Calculated properties

Calculations on Mg6ZnIn2 [P-62m] with DFT-LDA yield a density of states within about 0.4 eV of the Fermi level of 0.379 states/eV per atom.